Relaxed structures from a DFT study of a Si vacancy near the interface of SiO2 on relaxed Si0.75Ge0.25(001)

They can include metastable forms and reference structures, such as a clean host or a free molecule. Learned potentials proposed many of the starting structures, and made any amorphous part.

A periodic cell (Ge24H4O72Si111, charge -2), relaxed in r2SCAN:
211
Lattice="10.9898 0 0 0 10.9898 0 0.0872 0.6446 30.3031" pbc="T T T"
H 2.747 8.319 0.034
O 10.632 5.231 0.111
O 10.962 0.375 0.296
O 5.299 9.108 0.427
O 3.514 10.939 0.376
Ge 6.618 1.182 0.534
Ge 1.75 7.301 0.574
Si 4.713 4.696 0.71
Si 6.584 6.265 0.747
Si 9.904 10.201 0.782
Si 0.988 1.545 0.851
Si 9.507 4.356 0.895
Si 5.786 8.227 1.739
Si 2.762 0.389 1.811
Si 5.617 2.889 1.937
Si 2.905 5.679 1.912
Si 0.134 8.495 1.938
Si 8.23 0.193 2.05
Si 10.833 2.961 2.2
Si 8.228 5.654 2.273
Si 4.183 1.584 3.276
Si 1.47 4.311 3.286
Si 4.25 7.086 3.254
Si 9.721 7.131 3.338
Si 6.977 9.648 3.284
Si 1.573 9.813 3.253
Si 9.552 1.532 3.498
Si 6.958 4.133 3.476
Ge 5.543 11.083 4.623
Ge 0.099 0.121 4.688
Si 2.832 2.936 4.675
Ge 5.548 5.626 4.707
Ge 0.09 5.679 4.694
Si 2.899 8.437 4.659
Si 8.372 8.429 4.743
Si 8.304 2.888 4.902
Ge 1.486 1.544 6.103
Si 4.164 4.268 6.11
Si 9.722 4.289 6.147
Ge 7.007 7.009 6.117
Ge 1.511 7.07 6.085
Si 4.215 9.748 6.101
Si 9.725 9.755 6.139
Ge 6.909 1.464 6.157
Si 0.095 2.916 7.491
Si 5.533 2.901 7.485
Si 2.839 5.643 7.484
Si 8.383 5.639 7.537
Si 0.11 8.4 7.502
Si 5.591 8.393 7.477
Si 2.862 11.109 7.482
Si 8.354 11.108 7.502
Si 4.191 1.521 8.837
Si 9.716 1.524 8.832
Si 6.965 4.243 8.829
Si 1.475 4.264 8.844
Si 4.213 7.012 8.832
Si 6.994 9.731 8.838
Si 9.76 7.031 8.892
Si 1.513 9.723 8.87
Si 2.834 2.894 10.182
Si 8.353 2.892 10.178
Ge 5.581 5.625 10.229
Si 8.37 8.401 10.21
Ge 0.107 11.116 10.225
Ge 5.568 11.092 10.201
Ge 0.143 5.619 10.305
Si 2.898 8.362 10.253
Ge 1.503 1.548 11.646
Ge 7.024 1.494 11.582
Si 4.191 4.186 11.583
Si 9.656 4.236 11.61
Ge 6.938 7.119 11.617
Si 4.279 9.672 11.637
Si 9.729 9.728 11.617
Ge 1.638 6.945 11.787
Si 5.57 2.846 12.907
Si 8.273 5.636 12.921
Si 2.927 11.094 12.937
Si 11.009 2.898 12.999
Si 0.084 8.325 12.986
Si 8.36 11.089 12.989
Si 5.461 8.269 13.107
Si 2.962 5.374 13.211
Si 6.717 4.424 14.225
Si 1.444 9.78 14.222
Si 6.906 9.766 14.243
Si 4.356 1.402 14.315
Si 9.591 1.608 14.33
Si 9.666 6.928 14.31
Si 1.409 4.073 14.47
Ge 4.626 5.602 15.032
Si 8.276 8.376 15.548
Si 8.16 3.097 15.568
Si 2.73 2.408 15.668
Ge 10.957 11.105 15.664
Ge 0.147 5.749 15.826
Ge 5.566 10.947 15.86
Si 2.631 9.095 16.145
Ge 4.472 7.546 16.526
Si 3.938 4.03 16.793
Si 2.032 11.346 16.843
Si 7.049 1.578 16.912
Si 9.953 9.326 16.871
Si 0.832 7.83 17.048
Ge 9.575 4.294 17.078
Si 6.761 7.709 17.194
H 10.431 3.201 17.731
O 2.929 4.781 17.915
H 3.927 6.957 17.854
O 8.268 1.11 17.98
Si 5.392 2.7 18.085
O 7.243 6.379 18.056
O 6.718 8.919 18.304
O 9.536 9.839 18.408
O 2.047 11.378 18.52
O 4.338 1.591 18.701
O 1.034 7.565 18.694
Si 8.498 5.611 18.765
Si 8.807 11.101 19.112
Si 2.162 4.39 19.269
O 0.681 5.028 19.308
O 9.621 6.661 19.348
Si 2.901 1.451 19.392
O 2.018 2.803 19.403
O 5.908 3.426 19.45
Si 0.22 6.547 19.637
Si 6.572 9.369 19.82
O 7.527 10.652 20.03
O 7.937 4.89 20.128
O 9.858 0.795 20.175
O 5.023 9.688 20.237
Si 6.493 4.351 20.596
O 2.945 4.924 20.585
O 5.473 5.577 20.845
O 3.683 7.462 20.806
O 7.069 8.186 20.837
O 3.156 1.072 20.949
O 0.612 6.805 21.19
Si 3.97 5.942 21.265
Si 4.173 8.89 21.37
Si 10.285 11.35 21.67
O 2.858 9.668 21.871
O 9.898 9.791 21.875
O 0.867 0.491 22.004
O 6.62 3.485 21.963
Si 2.451 11.217 22.117
Si 6.736 8.1 22.415
O 5.215 8.643 22.621
Si 0.283 6.6 22.742
O 9.477 1.223 22.776
O 3.824 5.843 22.879
O 6.921 6.589 22.934
O 9.97 7.48 23.076
O 10.779 5.109 23.157
Si 9.4 8.969 23.162
O 7.785 9.009 23.252
Si 6.272 3.146 23.493
O 2.982 0.594 23.603
O 4.953 2.247 23.671
O 1.584 6.954 23.66
O 7.463 2.272 24.112
Si 8.999 1.848 24.177
Si 2.982 6.304 24.176
O 6.089 4.527 24.33
Si 6.99 5.871 24.374
O 9.897 3.127 24.535
Si 9.968 4.726 24.505
O 10 9.527 24.528
Si 3.947 1.404 24.607
O 8.511 5.412 24.636
O 2.745 5.004 25.099
O 3.814 7.366 25.082
O 9.123 0.817 25.413
O 3.039 2.437 25.452
O 6.411 6.923 25.474
O 4.717 11.463 25.706
O 10.81 5.2 25.795
Si 9.997 10.512 25.773
O 0.56 10.889 26.011
Si 5.037 7.504 26.145
Si 3.159 3.875 26.16
O 5.144 9.05 26.616
O 4.618 4.086 26.827
Si 4.469 10.48 26.988
O 9.396 9.791 27.097
O 2.867 10.318 27.156
O 2.185 3.922 27.427
Si 10.587 5.154 27.385
Si 1.407 10.936 27.383
O 4.79 6.614 27.477
O 9.095 5.676 27.737
O 1.416 1.468 27.863
O 10.744 3.639 27.988
Si 5.129 5.103 27.976
O 0.69 6.174 28.029
O 6.707 4.771 28.088
Si 1.217 2.993 28.301
O 5.023 11.044 28.422
Si 10.072 9.532 28.544
O 0.637 10.015 28.467
Si 7.949 5.457 28.851
O 10.114 7.996 28.992
O 4.452 4.922 29.435
Si 0.334 6.977 29.401
O 7.388 6.837 29.527
H 7.419 2.359 29.603
O 9.277 10.353 29.68
O 1.587 3.072 29.863
O 8.547 4.485 30.02
Si 5.067 11.198 30.068

A periodic cell (Ge24H4O72Si111, charge -1, net moment 1 μB), relaxed in r2SCAN:
211
Lattice="10.9898 0 0 0 10.9898 0 0.0872 0.6446 30.3031" pbc="T T T"
O 10.699 5.201 0.081
O 10.981 0.341 0.288
O 5.334 9.109 0.413
O 3.563 10.948 0.352
Ge 6.674 1.177 0.515
Ge 1.788 7.288 0.521
Si 4.751 4.681 0.688
Si 6.62 6.253 0.708
Si 1.011 1.517 0.812
Si 9.931 10.17 0.788
Si 9.557 4.347 0.861
Si 5.834 8.218 1.707
Si 2.803 0.393 1.778
Si 5.671 2.884 1.911
Si 2.944 5.676 1.874
Si 0.189 8.476 1.914
Si 8.272 0.19 2.042
Si 10.882 2.952 2.165
Si 8.277 5.657 2.229
Si 4.228 1.586 3.244
Si 1.517 4.308 3.248
Si 4.296 7.074 3.218
Si 1.628 9.808 3.217
Si 9.769 7.124 3.305
Si 7.018 9.641 3.259
Si 7.015 4.135 3.437
Si 9.605 1.53 3.471
Si 2.885 2.944 4.64
Si 2.96 8.439 4.617
Ge 5.587 11.085 4.586
Ge 0.156 0.121 4.651
Ge 5.602 5.619 4.667
Ge 0.139 5.676 4.656
Si 8.424 8.43 4.708
Si 8.358 2.894 4.865
Ge 1.567 7.077 6.03
Ge 6.961 1.466 6.109
Ge 1.538 1.552 6.059
Si 4.226 4.264 6.08
Si 9.773 4.293 6.109
Ge 7.054 7.009 6.071
Si 4.269 9.751 6.065
Si 9.778 9.761 6.098
Si 0.149 2.924 7.448
Si 2.902 5.664 7.428
Si 0.175 8.411 7.449
Si 5.66 8.408 7.435
Si 2.913 11.115 7.432
Si 5.593 2.885 7.457
Si 8.429 5.646 7.487
Si 8.412 11.126 7.455
Si 4.247 1.495 8.81
Si 9.768 1.537 8.792
Si 7.028 4.24 8.784
Si 1.542 4.284 8.771
Si 4.266 7.047 8.779
Si 9.822 7.036 8.817
Si 7.072 9.743 8.798
Si 1.554 9.756 8.822
Si 2.881 2.902 10.104
Ge 5.625 5.632 10.144
Si 8.423 2.904 10.152
Ge 0.197 5.63 10.216
Si 2.927 8.391 10.197
Si 8.505 8.451 10.15
Ge 0.157 11.142 10.196
Ge 5.644 11.076 10.188
Si 4.22 4.207 11.487
Ge 7.105 7.07 11.452
Ge 7.081 1.506 11.552
Ge 1.542 1.6 11.591
Si 9.779 4.237 11.558
Si 4.271 9.704 11.622
Si 9.843 9.745 11.641
Ge 1.632 6.991 11.683
Si 5.642 2.925 12.818
Si 8.423 5.653 12.83
Si 5.715 8.314 12.926
Si 2.956 11.205 12.917
Si 0.118 2.947 13.019
Si 2.988 5.487 13.04
Si 8.448 11.13 12.968
Si 0.239 8.389 13.055
Si 6.791 4.528 14.076
Ge 4.934 6.379 14.208
Si 7.032 9.75 14.242
Si 4.335 1.621 14.255
Si 9.706 6.98 14.29
Si 1.665 9.854 14.31
Si 9.644 1.649 14.356
Si 1.506 4.233 14.468
Si 8.086 3.102 15.562
Si 8.261 8.317 15.623
Ge 5.555 11.028 15.605
Ge 0.076 11.137 15.667
Si 2.915 2.807 15.763
Ge 11.018 5.671 15.838
Ge 3.453 9.616 16.17
H 1.894 8.118 16.44
Si 4.484 6.807 16.475
Si 2.11 0.651 16.834
Si 6.899 1.589 16.924
Si 9.963 9.356 16.875
Si 0.644 7.657 17.09
Ge 9.52 4.208 17.163
Si 4.003 4.51 17.163
Si 6.65 7.432 17.198
H 10.434 3.106 17.716
O 8.117 1.076 17.959
O 7.272 6.242 18.139
Si 5.376 2.852 18.188
O 6.478 8.739 18.198
O 2.85 4.795 18.337
O 9.495 9.867 18.384
O 1.998 0.551 18.499
O 0.997 7.497 18.703
O 4.186 1.904 18.802
Si 8.525 5.564 18.905
Si 8.679 11.069 19.099
O 9.579 6.716 19.404
Si 2.796 1.531 19.502
O 6.277 3.21 19.499
Si 1.997 4.363 19.619
O 0.533 5.029 19.561
O 1.801 2.783 19.722
Si 0.165 6.597 19.745
Si 6.421 9.227 19.72
O 7.383 10.508 19.91
O 9.679 0.769 20.206
O 4.89 9.586 20.167
O 7.968 4.94 20.311
Si 6.566 4.231 20.692
O 6.932 8.06 20.75
O 5.337 5.277 20.809
O 3.689 7.326 20.821
O 3.156 0.966 20.969
O 2.738 4.865 20.971
O 0.588 7.006 21.245
Si 4.093 8.8 21.349
Si 3.946 5.833 21.39
Si 10.211 11.305 21.671
O 2.776 9.571 21.865
O 9.843 9.737 21.851
O 0.815 11.427 21.939
O 6.718 3.397 22.064
Si 2.394 11.131 22.119
Si 6.658 8.015 22.346
O 5.163 8.616 22.584
O 9.443 1.136 22.833
Si 0.327 6.677 22.792
O 6.817 6.501 22.872
O 3.965 5.886 23.005
O 10.825 5.168 23.11
O 10.025 7.524 23.23
O 7.724 8.908 23.159
Si 9.333 8.96 23.164
O 2.937 0.535 23.596
Si 6.307 3.053 23.581
O 4.971 2.162 23.666
O 1.658 6.981 23.672
Si 9.035 1.839 24.224
O 7.468 2.168 24.244
Si 3.027 6.327 24.246
Si 6.966 5.833 24.34
O 9.894 3.173 24.385
O 6.117 4.453 24.385
Si 9.974 4.763 24.428
O 9.783 9.648 24.517
Si 3.924 1.35 24.587
O 8.514 5.443 24.552
O 2.753 5.011 25.129
O 3.807 7.398 25.174
O 3.045 2.428 25.403
O 6.41 6.905 25.431
O 9.322 0.954 25.544
O 10.803 5.196 25.742
O 4.676 11.411 25.698
Si 10.018 10.523 25.808
O 0.63 10.668 25.988
Si 3.173 3.847 26.148
Si 5.08 7.498 26.177
O 5.213 9.037 26.66
O 4.629 4.054 26.822
Si 4.499 10.455 27.007
O 9.396 9.807 27.124
O 2.909 10.265 27.244
Si 10.594 5.135 27.332
O 2.194 3.866 27.406
Si 1.427 10.853 27.382
O 4.864 6.585 27.497
O 9.105 5.659 27.695
O 1.349 1.416 27.759
O 10.74 3.618 27.929
Si 5.162 5.059 27.97
O 0.703 6.151 27.977
O 6.736 4.708 28.087
Si 1.196 2.936 28.238
O 5.084 11.063 28.41
O 0.644 9.987 28.502
Si 10.077 9.505 28.559
Si 7.977 5.426 28.82
O 10.126 7.959 28.976
O 4.478 4.882 29.427
Si 0.366 6.951 29.354
O 7.412 6.809 29.488
H 7.485 2.347 29.588
O 9.279 10.302 29.71
O 1.585 3.002 29.796
O 8.596 4.473 29.994
Si 5.119 11.203 30.052
H 2.875 8.956 30.299

A periodic cell (Ge24H4O72Si111, charge -2), relaxed in r2SCAN:
211
Lattice="10.9898 0 0 0 10.9898 0 0.0872 0.6446 30.3031" pbc="T T T"
O 10.685 5.202 0.081
O 10.968 0.349 0.297
O 5.33 9.108 0.404
O 3.547 10.946 0.357
Ge 6.656 1.183 0.528
Ge 1.78 7.298 0.545
Si 4.739 4.69 0.699
Si 6.607 6.263 0.725
Si 1.002 1.521 0.827
Si 9.918 10.18 0.808
Si 9.544 4.352 0.87
Si 5.812 8.229 1.719
Si 2.791 0.388 1.792
Si 5.649 2.889 1.923
Si 2.933 5.678 1.889
Si 0.172 8.485 1.93
Si 8.253 0.196 2.057
Si 10.867 2.957 2.176
Si 8.265 5.66 2.241
Si 4.278 7.085 3.227
Si 1.614 9.81 3.231
Si 4.208 1.589 3.256
Si 1.503 4.313 3.26
Si 9.753 7.131 3.319
Si 6.997 9.645 3.27
Si 6.999 4.136 3.446
Si 9.585 1.538 3.482
Si 2.862 2.944 4.646
Si 2.936 8.434 4.627
Ge 5.564 11.082 4.599
Ge 0.124 0.117 4.654
Ge 5.576 5.614 4.668
Ge 0.117 5.675 4.667
Si 8.402 8.429 4.715
Si 8.337 2.896 4.873
Ge 6.942 1.468 6.124
Ge 1.508 1.552 6.064
Si 4.202 4.258 6.088
Si 9.747 4.292 6.12
Ge 7.027 7.008 6.076
Ge 1.549 7.071 6.052
Si 4.237 9.745 6.074
Si 9.751 9.756 6.109
Si 2.881 5.64 7.445
Si 5.618 8.395 7.437
Si 2.878 11.108 7.434
Si 0.116 2.919 7.454
Si 5.563 2.882 7.468
Si 8.4 5.64 7.489
Si 0.144 8.409 7.456
Si 8.385 11.117 7.468
Si 4.207 1.487 8.81
Si 9.739 1.536 8.803
Si 7.005 4.236 8.791
Si 1.522 4.254 8.787
Si 4.236 7.03 8.796
Si 9.788 7.035 8.812
Si 1.528 9.748 8.832
Si 7.02 9.737 8.793
Si 2.85 2.865 10.133
Si 8.453 8.445 10.125
Si 8.386 2.893 10.16
Ge 0.159 5.615 10.198
Ge 5.603 5.618 10.164
Si 2.89 8.372 10.207
Ge 0.138 11.144 10.204
Ge 5.589 11.063 10.192
Si 4.19 4.184 11.497
Si 9.752 4.227 11.549
Ge 7.092 7.069 11.467
Ge 7.02 1.503 11.553
Si 4.231 9.674 11.643
Si 9.769 9.755 11.595
Ge 1.534 1.557 11.658
Ge 1.581 6.976 11.68
Si 8.403 5.628 12.827
Si 5.589 2.893 12.855
Si 5.686 8.309 12.937
Si 8.401 11.144 12.949
Si 0.096 2.963 13.021
Si 2.967 5.472 13.03
Si 0.111 8.371 12.981
Si 2.911 11.101 13.007
Si 6.745 4.542 14.067
Ge 4.904 6.368 14.194
Si 4.289 1.564 14.311
Si 9.564 1.713 14.319
Si 9.676 6.971 14.281
Si 7.034 9.736 14.251
Si 1.452 9.77 14.317
Si 1.506 4.23 14.477
Si 8.139 3.249 15.542
Si 8.245 8.29 15.633
Ge 5.785 11.205 15.641
Ge 10.918 11.168 15.643
Si 2.837 2.707 15.791
Ge 0.174 5.85 15.819
Si 2.709 9.089 16.247
Ge 4.326 6.866 16.471
H 4.856 10.354 16.538
Si 1.99 0.489 16.817
Si 9.927 9.36 16.881
Si 7.045 1.76 16.964
Si 3.975 4.44 17.109
Ge 9.621 4.361 17.091
Si 0.835 7.909 17.081
Si 6.594 7.453 17.184
H 10.483 3.219 17.651
O 8.221 1.215 18.022
O 7.236 6.261 18.121
Si 5.344 2.819 18.188
O 6.468 8.758 18.198
O 2.869 4.812 18.311
O 9.454 9.894 18.39
O 1.942 0.479 18.497
O 4.186 1.752 18.677
O 0.997 7.553 18.711
Si 8.519 5.588 18.848
Si 8.694 11.118 19.114
Si 2.794 1.485 19.429
O 9.568 6.716 19.419
O 0.561 5.049 19.536
O 1.843 2.777 19.637
O 6.076 3.169 19.608
Si 2.018 4.364 19.581
Si 0.167 6.615 19.712
Si 6.424 9.266 19.709
O 7.361 10.571 19.882
O 9.694 0.781 20.242
O 7.944 4.874 20.208
O 4.889 9.598 20.168
Si 6.536 4.247 20.685
O 6.955 8.112 20.747
O 5.368 5.36 20.832
O 3.656 7.343 20.825
O 3.154 0.977 20.926
O 2.768 4.845 20.941
O 0.576 6.995 21.233
Si 4.088 8.812 21.344
Si 3.94 5.849 21.38
Si 10.229 11.325 21.701
O 2.781 9.596 21.868
O 9.869 9.757 21.884
O 0.831 0.473 21.96
O 6.746 3.468 22.087
Si 2.413 11.162 22.1
Si 6.666 8.043 22.338
O 5.161 8.616 22.576
Si 0.313 6.68 22.778
O 9.459 1.158 22.862
O 6.845 6.533 22.875
O 3.942 5.89 22.998
O 10.815 5.172 23.12
O 10.009 7.527 23.22
O 7.721 8.944 23.158
Si 9.332 8.97 23.176
O 2.969 0.573 23.572
Si 6.317 3.1 23.59
O 4.984 2.205 23.672
O 1.641 6.99 23.666
Si 9.037 1.86 24.248
Si 3.013 6.339 24.239
O 7.474 2.208 24.253
Si 6.973 5.868 24.345
O 9.903 3.187 24.436
O 6.115 4.494 24.402
Si 9.975 4.781 24.449
O 9.771 9.631 24.547
Si 3.936 1.383 24.583
O 8.514 5.46 24.57
O 2.742 5.032 25.136
O 3.802 7.413 25.161
O 3.043 2.451 25.399
O 6.411 6.946 25.427
O 9.296 0.953 25.558
O 4.679 11.44 25.698
O 10.804 5.23 25.756
Si 10.001 10.526 25.824
O 0.613 10.683 25.991
Si 3.165 3.866 26.153
Si 5.07 7.521 26.168
O 5.194 9.061 26.65
O 4.62 4.073 26.826
Si 4.49 10.481 27.007
O 9.386 9.816 27.144
O 2.897 10.296 27.231
Si 10.589 5.162 27.347
O 2.186 3.876 27.411
Si 1.413 10.872 27.384
O 4.856 6.604 27.485
O 9.098 5.683 27.705
O 1.325 1.435 27.754
O 10.732 3.641 27.935
Si 5.156 5.082 27.972
O 0.702 6.173 27.99
O 6.731 4.733 28.08
Si 1.185 2.952 28.248
O 5.071 11.078 28.413
O 0.639 10.001 28.505
Si 10.072 9.517 28.578
Si 7.967 5.445 28.83
O 10.123 7.971 28.989
O 4.473 4.906 29.427
Si 0.363 6.964 29.375
O 7.397 6.823 29.499
H 7.461 2.351 29.595
O 9.272 10.314 29.723
O 1.575 3.005 29.804
O 8.583 4.482 29.995
Si 5.106 11.209 30.062
H 2.862 8.959 30.3

A periodic cell (Ge24H4O72Si111, charge -4), relaxed in r2SCAN:
211
Lattice="10.9898 0 0 0 10.9898 0 0.0872 0.6446 30.3031" pbc="T T T"
H 2.762 8.294 -0.003
O 10.653 5.201 0.09
O 10.973 0.338 0.33
O 5.343 9.089 0.397
O 3.536 10.925 0.374
Ge 6.642 1.174 0.578
Ge 1.784 7.297 0.617
Si 4.738 4.695 0.749
Si 6.598 6.263 0.795
Si 1.013 1.506 0.862
Si 9.531 4.343 0.906
Si 9.918 10.182 0.879
Si 2.802 0.361 1.834
Si 5.79 8.243 1.762
Si 2.951 5.666 1.945
Si 5.629 2.896 1.957
Si 0.159 8.493 1.983
Si 8.255 0.195 2.105
Si 10.871 2.952 2.205
Si 8.264 5.642 2.295
Si 4.205 1.583 3.291
Si 1.506 4.307 3.304
Si 4.268 7.103 3.275
Si 6.996 9.639 3.31
Si 1.618 9.807 3.276
Si 9.748 7.127 3.365
Si 9.589 1.54 3.53
Si 6.985 4.121 3.496
Ge 5.551 11.066 4.62
Si 2.863 2.942 4.672
Ge 5.556 5.601 4.689
Ge 0.103 5.66 4.703
Si 2.924 8.442 4.672
Si 8.403 8.42 4.747
Ge 0.103 11.085 4.681
Si 8.339 2.887 4.914
Ge 1.507 1.535 6.092
Si 4.195 4.246 6.128
Ge 7.019 6.998 6.109
Ge 1.534 7.059 6.102
Si 4.23 9.745 6.118
Ge 6.936 1.451 6.163
Si 9.745 4.277 6.169
Si 9.744 9.737 6.155
Si 0.12 2.9 7.487
Si 5.556 2.881 7.499
Si 2.869 5.619 7.488
Si 8.392 5.625 7.526
Si 0.12 8.389 7.513
Si 5.602 8.385 7.464
Si 2.883 11.109 7.482
Si 8.379 11.085 7.506
Si 9.733 1.518 8.822
Si 1.52 4.224 8.843
Si 6.989 4.232 8.833
Si 4.229 7.019 8.826
Si 7.008 9.706 8.837
Si 4.216 1.501 8.867
Si 9.754 7.008 8.881
Si 1.541 9.721 8.863
Si 2.886 2.892 10.226
Si 8.38 2.878 10.177
Ge 5.581 5.612 10.219
Si 8.361 8.366 10.216
Ge 0.122 11.106 10.213
Ge 5.6 11.051 10.236
Ge 0.154 5.585 10.252
Si 2.912 8.362 10.254
Ge 7.022 1.513 11.598
Si 4.205 4.24 11.643
Si 9.713 4.209 11.594
Si 9.729 9.706 11.584
Ge 1.54 1.511 11.654
Ge 1.626 6.929 11.718
Ge 6.978 7.023 11.651
Si 4.295 9.629 11.699
Si 5.657 2.948 12.943
Si 8.314 5.533 12.947
Si 0.085 8.304 12.917
Si 0.097 2.904 12.991
Si 2.945 11.063 12.987
Si 8.409 11.105 12.954
Si 3.031 5.569 13.226
Si 5.557 8.232 13.186
Si 1.526 9.608 14.21
Si 9.71 1.544 14.307
Si 4.307 1.57 14.279
Si 9.675 6.924 14.261
Si 7.031 9.723 14.252
Si 1.464 4.223 14.395
Si 6.776 4.462 14.371
Ge 4.59 6.523 15.233
Si 8.252 3.007 15.509
Si 8.339 8.325 15.608
Ge 0.131 11.052 15.59
Si 2.831 2.801 15.7
Si 2.799 8.242 15.746
Ge 5.713 11.138 15.652
Ge 0.097 5.709 15.8
Ge 3.768 10.144 16.733
Si 2.028 0.807 16.796
Si 10.093 9.316 16.825
Si 4.032 4.502 16.877
Si 6.616 7.344 16.949
Si 7.06 1.653 16.956
Si 0.883 7.708 17
Ge 9.633 4.174 17.079
H 10.563 3.143 17.738
O 7.229 6.135 17.924
O 8.213 1.083 18.037
Si 5.369 2.871 18.048
O 6.317 8.519 18.133
O 3.029 5.001 18.175
H 3.98 9.932 18.224
O 9.669 9.851 18.354
O 1.825 0.713 18.478
O 4.21 1.801 18.57
Si 8.507 5.517 18.715
O 1.024 7.576 18.678
Si 8.784 10.989 19.07
O 9.56 6.676 19.253
Si 2.835 1.602 19.371
Si 2.141 4.529 19.423
O 0.632 5.09 19.375
O 5.986 3.3 19.509
O 2 2.955 19.578
Si 0.147 6.613 19.619
Si 6.448 9.092 19.616
O 7.492 10.306 19.779
O 7.937 4.897 20.134
O 9.691 0.704 20.25
O 5.009 9.624 20.197
Si 6.516 4.306 20.613
O 6.926 7.95 20.696
O 2.791 5.004 20.835
O 5.403 5.459 20.835
O 3.676 7.439 20.834
O 3.209 1.066 20.862
O 0.472 6.935 21.18
Si 3.968 5.941 21.357
Si 4.162 8.882 21.356
Si 10.298 11.334 21.698
O 0.896 0.566 21.884
O 2.866 9.696 21.851
O 6.703 3.484 22.002
O 10.045 9.762 21.976
Si 2.475 11.259 22.047
Si 6.705 8.016 22.294
O 5.22 8.623 22.587
Si 0.288 6.641 22.741
O 9.54 1.18 22.86
O 6.91 6.543 22.906
O 3.948 5.906 22.977
O 7.773 8.983 23.012
O 10.801 5.144 23.145
O 10.006 7.498 23.224
Si 9.37 8.96 23.189
O 2.984 0.655 23.539
Si 6.332 3.125 23.522
O 1.638 6.973 23.593
O 5.021 2.208 23.655
Si 9.067 1.866 24.238
O 7.519 2.254 24.155
Si 3.005 6.345 24.212
O 6.117 4.499 24.361
Si 6.983 5.867 24.369
O 9.942 3.175 24.512
Si 9.987 4.775 24.501
Si 3.96 1.419 24.578
O 8.513 5.43 24.619
O 9.674 9.542 24.63
O 2.73 5.048 25.123
O 3.784 7.423 25.139
O 3.077 2.491 25.392
O 6.39 6.942 25.435
O 9.236 0.919 25.53
O 4.682 11.461 25.691
O 10.808 5.26 25.795
Si 9.945 10.504 25.856
O 0.56 10.675 25.979
Si 3.166 3.9 26.164
Si 5.044 7.533 26.165
O 5.17 9.08 26.618
O 4.617 4.129 26.832
Si 4.47 10.498 27.005
O 9.351 9.849 27.206
O 2.869 10.321 27.172
O 2.18 3.882 27.413
Si 10.587 5.19 27.395
Si 1.383 10.887 27.363
O 4.823 6.639 27.491
O 1.297 1.458 27.697
O 9.093 5.703 27.74
O 10.731 3.659 27.955
Si 5.144 5.124 28.006
O 0.711 6.186 28.03
O 6.722 4.789 28.083
Si 1.179 2.957 28.26
O 5.035 11.069 28.418
O 0.633 10.03 28.501
Si 10.071 9.536 28.63
Si 7.959 5.47 28.874
O 10.141 7.983 28.998
O 4.461 4.936 29.45
Si 0.374 6.977 29.429
H 7.443 2.336 29.636
O 7.392 6.839 29.554
O 1.581 2.965 29.806
O 9.277 10.317 29.78
O 8.567 4.482 30.016
Si 5.1 11.199 30.087
